Q: What does rigid-ion Morse (force field) give for Ba4SiGe3O12 (P1)?
A: The Hill-averaged shear modulus GH is 17.88 GPa, the VRH Young's modulus is 45.80 GPa, the maximum zone-centre phonon frequency ω_max of the modelled cell is 952.3 cm⁻¹, the energy of mixing ΔE_mix (reference states: BaSiO3 and BaGeO3, both in space group P212121) is 1.600 meV per atom, the ν (Hill average) is 0.281 and the aggregate compressional wave velocity VP is 3.523 km s⁻¹.

Q: What does GGA-PBEsol give for Ti2HgBr4 (C2/m)?
A: The Hill-averaged shear modulus GH is 9.41 GPa, the VRH Young's modulus is 23.38 GPa, the ν (Hill average) is 0.242, the aggregate compressional wave velocity VP is 2.296 km s⁻¹, the shear sound speed (polycrystalline) is 1.340 km s⁻¹ and the θD^el is 145.9 K.

Q: What does SevenNet-0 (machine-learned potential) give for ordered Sc0.5In0.25Al0.25N (Cmmm)?
A: The Hill-averaged shear modulus GH is 118.9 GPa, the VRH Young's modulus is 299.6 GPa, the ν (Hill average) is 0.260, the aggregate compressional wave velocity VP is 8.257 km s⁻¹, the shear sound speed (polycrystalline) is 4.702 km s⁻¹ and the θD^el is 697.4 K.

Q: What does GGA-PBEsol give for CsGaGeSeS3 (P1)?
A: The Hill-averaged shear modulus GH is 12.79 GPa, the VRH Young's modulus is 32.73 GPa, the ν (Hill average) is 0.279, the aggregate compressional wave velocity VP is 3.367 km s⁻¹ and the shear sound speed (polycrystalline) is 1.864 km s⁻¹.